Calculated properties

the ruthenium manganese oxide RuMnO4 in Cmmm was studied in optB86b-vdW (remark: doubtful), where its DOS within ~0.2 eV of EF equals 0.536 states/eV per atom, its spin polarization P close to the Fermi level equals 22.39 % and its max. atomic spin moment ms equals 2.537 Bohr magnetons.